Simulation summary

[r²SCAN] La3Pt4 (space group Immm): total magnetic moment per atom = 0.00 μB/atom
[r²SCAN] tetragonal BaSc2IrGe (space group P4/nmm) (remark: the magnetic order is undecided): total magnetic moment per atom = 0.13 μB/atom
[r²SCAN] Ta4Ni17Te4 (space group P4mm): total magnetic moment per atom = 0.00 μB/atom
[r²SCAN] monoclinic Zr4SnTa2O14 (space group C2/c): total magnetic moment per atom = 0.00 μB/atom
[r²SCAN] trigonal Pd5Tl3 (space group P-3m1): total magnetic moment per atom = 0.00 μB/atom
[r²SCAN] rhombohedral MgHf4Nb6Sn4C8 (space group R-3m): total magnetic moment per atom = 0.00 μB/atom
[r²SCAN] tetragonal Mn2Pt2SbSe (space group P-4m2): total magnetic moment per atom = 1.51 μB/atom
[MS2] AuIn2 (space group Fm-3m): total magnetic moment per atom = 0.00 μB/atom
[HSE] tetragonal calcium metaborate (space group I-4): total magnetic moment per atom = 0.00 μB/atom
[r²SCAN] hexagonal Y3CuSiS7 (space group P6_3): total magnetic moment per atom = 0.00 μB/atom
[r²SCAN] orthorhombic WCoB3 (space group Cmcm): total magnetic moment per atom = 0.00 μB/atom
[r²SCAN] fluorapatite (calcium fluoride phosphate): total magnetic moment per atom = 0.00 μB/atom
[r2SCAN+rVV10] orthorhombic Mg2MnN2 (space group Immm): total magnetic moment per atom = 0.00 μB/atom
[r²SCAN] IrB (space group Pnma): total magnetic moment per atom = 0.00 μB/atom
[r²SCAN] monoclinic KLi2NbSi4O12 (space group C2): total magnetic moment per atom = 0.00 μB/atom
[r²SCAN] tetragonal Pb2CuBS4 (space group I-4): total magnetic moment per atom = 0.00 μB/atom
[r²SCAN] rhombohedral Y2Fe9Al8 (space group R-3m): total magnetic moment per atom = 0.94 μB/atom
[r2SCAN+rVV10] rhombohedral BeGaAsTe (space group R3m): total magnetic moment per atom = 0.00 μB/atom
[r2SCAN+rVV10] cubic Pr3NiCl3 (space group I4_132) (remark: 4f moments left out): total magnetic moment per atom = 0.00 μB/atom
[r²SCAN] orthorhombic Sc2Te2Se (space group Immm): total magnetic moment per atom = 0.00 μB/atom
[r²SCAN] orthorhombic Ni7Te4 (space group Immm) (remark: the magnetic order is undecided): total magnetic moment per atom = 0.00 μB/atom
[r2SCAN+U] monoclinic Mn8Sb15O29(AsO4) (space group Pm): total magnetic moment per atom = 0.00 μB/atom
[vdW-DF-cx] rhombohedral Hf2Bi2N (space group R-3m): total magnetic moment per atom = 0.00 μB/atom
[r²SCAN] BaTa8Se5 (space group Cmmm): total magnetic moment per atom = 0.00 μB/atom